First-principles data

* tetragonal YFe8Al4 [I4/mmm]: r2SCAN Y 4d partial density of states at the Fermi level per eV per Y atom 0.46, Fe 3d partial density of states at the Fermi level per eV per Fe atom 0.64, Al 3p partial density of states at the Fermi level per eV per Al atom 0.34